First-principles data

formula & space group & functional & result \\
\hline
Fe6CoSi & P4/mmm & r2SCAN, with independent particles & k (film, λ = 193 nm) 1.64; Re(ñ) of the film at 193 nm 1.55 \\
Al$_{4}$GdCa & F$\bar{4}$3m, cubic & r2SCAN, with independent particles & k (film, λ = 193 nm) 2.09; Re(ñ) of the film at 193 nm 0.70; thickness for OD 3 at 193 nm 55 nm \\
CdNa & Fd$\bar{3}$m, cubic & r2SCAN, with independent particles & k (film, λ = 193 nm) 1.07; Re(ñ) of the film at 193 nm 0.29; thickness for OD 3 at 193 nm 112 nm \\
Zn$_{2}$Ba$_{2}$Ge$_{3}$ & C2/m, monoclinic & r2SCAN, with independent particles & k (film, λ = 193 nm) 1.82; Re(ñ) of the film at 193 nm 0.92 \\
Ni2V4O9 & Cc & r2SCAN+U with the gap of HSE06, with independent particles & k (film, λ = 193 nm) 1.04; Re(ñ) of the film at 193 nm 2.31 \\
MnNi15Ge4 & P4/mmm & r2SCAN, with independent particles & k (film, λ = 193 nm) 2.09; Re(ñ) of the film at 193 nm 1.59 \\
VMgO$_{3}$ & P$\bar{1}$, triclinic & r2SCAN+U with the gap of HSE06, with independent particles & k (film, λ = 193 nm) 0.92; Re(ñ) of the film at 193 nm 2.20 \\
SbTeS$_{3}$ & P2$_{1}$/m, monoclinic & r2SCAN+rVV10, with independent particles & k (film, λ = 193 nm) 1.72; Re(ñ) of the film at 193 nm 1.31 \\